Simulation summary

When orthorhombic SmRhSe$_3$ in Pnma is calculated with GGA-PBE (remark: 4f moments left out), the net magnetization is 0.00 μ_B/atom.
We ran r²SCAN+rVV10 on monoclinic NaCr$_2$O$_4$ in P2$_1$/m (remark: the magnetic order is undecided) and found that its net magnetization is 0.71 μ_B/atom.
We ran HSE06 on CaB2C2 in I4/mcm and found that its net magnetization is 0.00 μ_B/atom.
When tetragonal W$_4$CoB in I422 is calculated with r²SCAN, the net magnetization is 0.19 μ_B/atom.
When monoclinic Ca$_2$Fe$_3$As$_4$ in P2/c is calculated with r²SCAN, the net magnetization is 0.26 μ_B/atom.
We ran r²SCAN+rVV10 on hexagonal BaAgAs in P6$_3$/mmc and found that its net magnetization is 0.00 μ_B/atom.
When W3GeSi5 in I4mm is calculated with r²SCAN, the net magnetization is 0.00 μ_B/atom.
We ran r²SCAN+rVV10 on orthorhombic BaSi$_3$P$_4$Se in I2$_1$2$_1$2$_1$ and found that its net magnetization is 0.00 μ_B/atom.
We ran r²SCAN on trigonal Li$_7$SbS$_2$ in P3m1 and found that its net magnetization is 0.00 μ_B/atom.
When tetragonal EuNiSi$_3$ in I4mm is calculated with GGA-PBE, the net magnetization is 1.33 μ_B/atom.
We ran r²SCAN on cryolite-type Na$_3$AlH$_6$ and found that its net magnetization is 0.00 μ_B/atom.
We ran r²SCAN on hexagonal Lu$_2$Fe$_3$Ga in P6$_3$/mmc and found that its net magnetization is 0.00 μ_B/atom.
When orthorhombic NaFeOSe in Pna2$_1$ is calculated with r²SCAN, the net magnetization is 0.00 μ_B/atom.
When monoclinic Si$_3$I$_6$Cl$_2$ in C2 is calculated with rev-vdW-DF2, the net magnetization is 0.00 μ_B/atom.
When hexagonal B$_2$O$_3$ in P6$_1$ is calculated with r²SCAN, the net magnetization is 0.00 μ_B/atom.
When cubic LaRu in Pm-3m is calculated with GGA-PBE, the net magnetization is 0.00 μ_B/atom.
When tetragonal RhPdPt$_2$ in P4/mmm is calculated with GGA-PBE, the net magnetization is 0.00 μ_B/atom.
When orthorhombic ZrMnCu$_2$Be$_2$ in Cmmm is calculated with r²SCAN, the net magnetization is 0.00 μ_B/atom.
When cubic MgCl$_2$ in Pa-3 is calculated with r²SCAN, the net magnetization is 0.00 μ_B/atom.
When hexagonal PtNbSe$_2$ in P6$_3$/mmc is calculated with r²SCAN, the net magnetization is 0.00 μ_B/atom.
When rhombohedral TlMnScSe$_3$ in R3m is calculated with r²SCAN, the net magnetization is 0.00 μ_B/atom.
We ran r²SCAN on hexagonal Li$_3$PtPb in P-6 and found that its net magnetization is 0.00 μ_B/atom.
We ran GGA-PBE on tetragonal NaFeS$_2$ in I-42d and found that its net magnetization is 0.00 μ_B/atom.
When cubic NaAg$_3$S$_2$ in Fd-3m is calculated with r²SCAN+rVV10, the net magnetization is 0.00 μ_B/atom.